First-principles data

aqueous [Fe(C6H5O2)(H2O)4]²⁺, octahedral, sextet, ligand bound by 1 phenolic O and 1 phenolic OH, protonated at coordinated phenolic O; ligand, in any protonation state: catecholate by B3LYP-D4/C-PCM with no outer waters (remark: a ligand is largely a radical, so the oxidation state is only formal) -> bond length from Fe to the ligand's phenolic O 1.985 Å, bond length from Fe to the ligand's phenolic OH 2.231 Å, shortest Fe–Ow bond distance 2.084 angstrom, length of the longest iron–water bond 2.118 angstrom